First-principles data

DFT (LDA) run on Al,Sc-codoped polar orthorhombic (Pca2_1) HfO2 with Al on 6.25% and Sc on 6.25% of the cation sites and compensating vacancies on 3.12% of the O sites, unstressed, disorder represented by a single Hf28Al2Sc2O62 quasirandom cell (remark: not checked against measurements; the polar phase is strongly distorted) finished: tr(ε∞)/3 = 5.01
DFT (LDA) run on tetragonal (P42/nmc) HfO2 with Lu on 6.25% of the cation sites and Nb on 6.25% of the cation sites, stress-free, one quasi-random Hf28Lu2Nb2O64 cell (remark: not checked against measurements; the cell is held, and may deform if free) finished: tr(ε∞)/3 = 5.29